Compound  Space group  Case  Functional  Remark  Result
gallium nitride  No. 186  (0001) Shockley partial with b = 1/3⟨1-100⟩ and 30° character, Burgers vector 1/3⟨1-100⟩, line along ⟨11-20⟩, glide plane (0001), core structure: Ga core: glide set, with its core atoms paired along the line; N core: glide set, unreconstructed, dipole array with cores 15 Å apart  dielectric-dependent r2SCAN hybrid on r2SCAN geometries  not checked against measurements; the cell has little or no gap, so it may not be converged  average line energy of the Ga- and N-terminated dislocation cores, sum of core, elastic strain and fault terms 0.854 eV/Å
SiC  P63mc  basal 90° Shockley partial, 4H polytype, Burgers vector 1/3⟨1-100⟩, line along ⟨11-20⟩, glide plane (0001), core structure: glide set, with the double-period reconstruction, dipole array with cores 19 Å apart  dielectric-dependent r2SCAN hybrid on r2SCAN geometries  not checked against measurements  average line energy of the C- and Si-terminated dislocation cores, sum of core, elastic strain and fault terms 1.429 eV/Å
zirconium  No. 194  {10-10}⟨11-20⟩ edge dislocation, slip vector 1/3⟨11-20⟩, slip plane (1-100), line sense [0001], supercell with a ±b pair spaced 25 Å apart  DFT (PBEsol)  not checked against measurements  dislocation energy per unit length, including core and elastic contributions 0.634 eV/Å; prelogarithmic factor Kb²/4π 0.219 eV/Å; excess volume per unit length of dislocation line 0.8 Å³/Å
zinc telluride  No. 216  pure-edge Lomer dislocation with b = a/2⟨110⟩, 1/2⟨110⟩(001) slip system, line along ⟨110⟩, most stable core structure found, dipole array with a core–core distance of 21 Å  dielectric-dependent r2SCAN hybrid on r2SCAN geometries  not checked against measurements; the crystal between the cell's cores is strongly sheared  E_core + E_el per unit length, mean of Te and Zn cores 0.919 eV/Å
BN  F-43m  30° Shockley partial, Burgers vector 1/6⟨112⟩, line along ⟨110⟩, glide plane (111), core structure: shuffle set, without the glide set's core column, dipole array with cores 12 Å apart  HSE06 on r2SCAN geometries  not checked against measurements  average line energy of the B- and N-terminated dislocation cores, sum of core, elastic strain and fault terms 2.531 eV/Å
GaP  F-43m  perfect screw dislocation, Burgers vector 1/2⟨110⟩, line along ⟨110⟩, core structure: shuffle set, in the middle of a six-membered ring, dipole array with cores 19 Å apart  dielectric-dependent r2SCAN hybrid on r2SCAN geometries  not checked against measurements  dislocation energy per unit length, including core and elastic contributions 0.987 eV/Å
germanium  No. 227  perfect dislocation of 60° character, Burgers vector 1/2⟨110⟩, line along ⟨110⟩, glide plane (111), core structure: glide set, with a 5/7 ring and its core atoms paired along the line, dipole array with cores 20 Å apart  HSE06 on r2SCAN geometries  not checked against measurements; the cell has little or no gap, so it may not be converged  dislocation energy per unit length, including core and elastic contributions 0.944 eV/Å
gold  No. 225  60° 1/2⟨110⟩ dislocation, b = 1/2⟨110⟩, line direction ⟨110⟩, slip plane (111), periodic dislocation dipole, core separation 22 Å  r2SCAN on PBEsol geometries  not checked against measurements  dislocation energy per unit length, including core and elastic contributions 0.257 eV/Å
InAs  F-43m  Frank partial of vacancy type, Burgers vector 1/3⟨111⟩, line along ⟨110⟩, fault plane (111), lowest core structure found, dipole array with cores 16 Å apart  LAK on r2SCAN geometries  not checked against measurements; the cell has little or no gap, so it may not be converged; a split core, whose energy depends on the cell  average line energy of the As- and In-terminated dislocation cores, sum of core, elastic strain and fault terms 0.748 eV/Å
aluminum phosphide  No. 216  30° Shockley partial dislocation, Burgers vector 1/6⟨112⟩, line along ⟨110⟩, glide plane (111), core structure: glide set, with its core atoms paired along the line, dipole array with cores 19 Å apart  HSE06 on r2SCAN geometries  not checked against measurements  average line energy of the Al- and P-terminated dislocation cores, sum of core, elastic strain and fault terms 0.446 eV/Å